Calculated properties

Crystal	Symmetry	Method	Result
cubic LiThTe2	Fm-3m	PBE	density 7.48 g/cm3; cohesive energy (E_coh) 4.07 eV atom⁻¹; D(EF) 1.33 per eV per atom
monoclinic PHF2	Cm	r2SCAN+D4	cell volume per atom 15.0 Å3/atom
rhombohedral SnMo6S8	R-3	r2SCAN	formation energy -0.75 eV atom⁻¹
NaMnInS3	Cmcm	r2SCAN	highest magnetic moment on any atom 4.03 Bohr magnetons; saturation magnetization 0.00 T; energy of the lowest non-ferromagnetic order relative to the ferromagnetic state -108 meV per magnetic atom